Calculated properties

With LAK on r²SCAN geometries, we obtain for a Zn atom (bonded to 4 O; 3.34 Å from the defect) at interstitial H (charge -1; as a hydroxyl; nearest metals Ga at 2.4 Å, Zn at 2.6 Å, In at 2.8 Å, Ga at 3.1 Å and Zn at 3.3 Å) in InGaZnO4 with an amorphous structure (remark: such values missed their lab check; a learned potential made the glass; metals trap two of the electrons, and in HSE06 such forms are almost never as stable as charge +1; includes a lasting rearrangement of the glass) a ⁶⁷Zn NQCC (C_Q) of -27.5 MHz.